First-principles data

When C40 CrSi2 [P6222] (at 600 K) is calculated with r2SCAN meta-GGA, the lattice thermal conductivity (a) is 12 W/(m K), the lattice thermal conductivity (b) is 12 W/(m K) and the lattice thermal conductivity (c) is 17 W/(m K).